{"formula": "orthorhombic Mn2Fe3Ga3 intermetallic", "sg": "Pmmm", "xc": "r²SCAN", "bulk modulus [GPa]": 114}
{"formula": "lautite (CuAsS)", "xc": "r2SCAN+rVV10, from the Fermi surface", "mean plasma frequency [eV]": 0.33}